Task: estimate the r²SCAN+rVV10 with HSE06 band edges result for a K interstitial defect (K_i) in Mg3CdTe4 (P-43m) (an ordered alloy, in the growth that favours it most, with chemical potentials relative to the elements of -1.57 eV for K) (remark: a lower state may be missing; not checked against measurements).
Answer: formation energy with Fermi level at valence band top (charge +1) -0.04 eV and formation energy with Fermi level in mid gap 1.33 eV

Q: What does G0W0@ωB97X-D3(BJ)//ωB97X-D3(BJ) give for gaseous SiF3(OPh) (name: trifluoro(phenoxy)silane)?
A: The binding energy of occupied level 1 (counted from the highest, with levels of like energy grouped) is 9.2 eV, the binding energy of occupied level 2 (counted from the highest, with levels of like energy grouped) is 9.7 eV, the binding energy of occupied level 3 (counted from the highest, with levels of like energy grouped) is 12.5 eV, the binding energy of occupied level 4 (counted from the highest, with levels of like energy grouped) is 12.6 eV, the binding energy of occupied level 5 (counted from the highest, with levels of like energy grouped) is 13.2 eV and the binding energy of occupied level 6 (counted from the highest, with levels of like energy grouped) is 13.8 eV.

Q: What does HSE give for the Ti-H pair (Ti_Mo–H_i) in molybdenite (MoS2) (P6_3/mmc) (2H polytype, at the measured lattice, charge -1, Cs symmetry, local vibrational mode: the 2nd highest of 3, a bend or wag of H across its bond to S) (remark: the structure may be metastable in r2SCAN)?
A: The harmonic wavenumber is 597 cm-1.

Task: estimate the RPBE result for Cl diffusion along the Σ17 (410)[001] symmetric tilt grain boundary in fcc Cu (remark: the same calculation in r2SCAN missed its lab check; may depend on the cell's width).
Answer: activation energy including any defect formation (along [001]) 1.09 eV, activation energy in the easiest direction minus the bulk's -0.16 eV and activation energy in the easiest direction minus the bulk's, plus the segregation energy -1.55 eV

Q: What does RPBE on rescaled r²SCAN geometries give for an unsupported nanowire of diameter 0.98 nm with its axis along [0001], made of Al3Ir (P6_3/mmc) (38 atoms per repeat, as Al28Ir10, 300 K, current along the wire) (remark: not checked against measurements; partly reconstructed from the ideal cut; run without spin, though it may be magnetic)?
A: The ballistic conductance is 4.49 G₀, the ballistic conductance per cross-sectional area is 0.453 ×10¹⁵ S/m², the ratio to the bulk's ballistic conductance per area is 1.20 and the ratio to the bulk's conductivity (at the same constant relaxation time) is 0.789.

Task: estimate the r²SCAN result for vacancy-assisted Ga migration in RuSi (Pm-3m) (on Si's site, paired with a vacancy of Si) (remark: this method missed its lab check; may not be converged with the cell's size).
Answer: activation energy of diffusion at a fixed vacancy concentration 2.03 eV

Q: What does PBEsol ΔSCF on r²SCAN+rVV10 geometries give for a C atom (in a molecule with no bond to the surface; bonded to H, C and N; one of 2 alike) of intact adsorbed 1,3-dimethylimidazol-2-ylidene on α-Al2O3 (0001) (hydroxylated, bridging OH: 15.3 nm⁻²) (coverage 0.73 per nm²) (remark: not checked against measurements)?
A: The core-level C 1s binding-energy shift (relative to C bonded to H, C and N in gaseous IMe) is -0.27 eV.

Q: What does RPBE//rev-vdW-DF2 give for Al(CH3CH(CH2)CH3)Br* → AlBr* + CH3CH(CH2)CH3* on the Al-terminated D0_23-ZrAl3(110) surface?
A: The activation barrier from the adsorbed reactant is 0.50 eV.

Task: estimate the PBEsol ΔSCF on r²SCAN geometries result for the Ti-Y pair (TiAl–YAl) in 2H-AlN (charge +1, atom: Ti with 4 N at 1.88 to 1.96 Å, part of the defect) (remark: such values missed their lab check, which had only other elements).
Answer: core-level Ti 2p binding-energy shift (relative to Ti on Al's site at charge +1) -0.18 eV

Task: estimate the optB88-vdW//rev-vdW-DF2 result for SiH2Cl2 adsorbed on the C6H6-precovered, Si-terminated C54-TiSi2(111) surface (1.7 C6H6/nm²) (1.82 nm² cell) (remark: the same calculation in rev-vdW-DF2 missed its lab check on clean surfaces; it may split as it lands).
Answer: adsorption energy (negative if bound) -0.70 eV

Q: What does r²SCAN+rVV10 give for polar o-phase (Pca21) HfO2 containing uncompensated O vacancies at a site concentration of 3.12% (clamped to the polar phase's (001) plane at +2% biaxial strain, in its own lowest orientation, Hf32O62 cell) (remark: not checked against measurements)?
A: The shortest edge of the pseudocubic cell is 4.950 Å, the middle edge of the pseudocubic cell is 5.115 Å and the longest edge of the pseudocubic cell is 5.335 Å.

Task: estimate the r²SCAN on r²SCAN+rVV10 geometries result for the reaction Zn-O + HCl → Zn-Cl + H-O of one molecule with one Zn-O bond in Zn2SiO4 with an amorphous structure (lowest found in a search over such bonds) (remark: the same calculation in r2SCAN+rVV10 missed its lab check on reaction energies; a learned potential made the glass; the search is unsure in glasses with a metal; the attacked bond doesn't fully break).
Answer: reaction energy (from the free gas and the empty glass, negative if favourable) -1.83 eV

Q: What does PBEsol (partly with r²SCAN force constants) + T-matrix and Boltzmann transport give for substitutional Cd on the In site (CdIn) in zinc-blende InAs (charge -1, no free-carrier scattering, 1e20 defects/cm³) (remark: the same calculation in r2SCAN missed its lab check on dopants that give free carriers; the defect's scattering is probably a little low; the host's gap nearly or wholly closes in this functional)?
A: The lattice thermal conductivity at 200 K is 27.6 W/(m K), the lattice thermal conductivity at 400 K is 12.5 W/(m K) and the lattice thermal conductivity at 600 K is 7.68 W/(m K).

Task: estimate the PW6B95-D3(BJ)//ωB97X-D3(BJ) result for the gas-phase ligand exchange Nb((CH3)3CN)(N(CH3)2)3 + SiH2I2 → Nb((CH3)3CN)(N(CH3)2)2I + SiH2IN(CH3)2 (remark: not checked against measurements).
Answer: reaction enthalpy at 298 K -93.8 kJ/mol

Task: estimate the PBEsol on HSE06 geometries result for Hf on Y's site next to a vacancy of Y in cubic Y2O3 (Ia-3) (charge -1, spin 1/2, on the Y site with 6 O at a mean 2.28 Å and the Y site with 6 O at a mean 2.28 Å, about C1 symmetry, nucleus: Hf with 6 O at 1.98 to 2.27 Å, part of the defect, 5.67 Å from the atom with the most spin) (remark: this charge is never the stable one; the isotropic part lacks core polarization).
Answer: isotropic ¹⁷⁷Hf hyperfine coupling a -0.09 MHz and axial ¹⁷⁷Hf hyperfine coupling b (A∥ = a + 2b) 0.04 MHz

Task: estimate the harmonic transition-state theory on optB88-vdW//rev-vdW-DF2 result for the reaction Si2Cl6* → 2 SiCl3* on Co/Si-terminated CoSi(100) precovered with 13.7 Si per nm² (1.17 nm² cell) (remark: the same calculation in rev-vdW-DF2 missed its lab check on clean surfaces' barriers; the barrier may be too low, as DFT didn't follow the whole path; DFT didn't follow the whole path; may be too fast, as any rise to the separated fragments isn't counted).
Answer: log10 of the forward rate constant in s⁻¹ (200 °C) 7.1, log10 of the forward rate constant in s⁻¹ (300 °C) 8.1, log10 of the forward rate constant in s⁻¹ (400 °C) 8.7 and log10 of the reaction probability per collision from the gas (300 °C) -2.4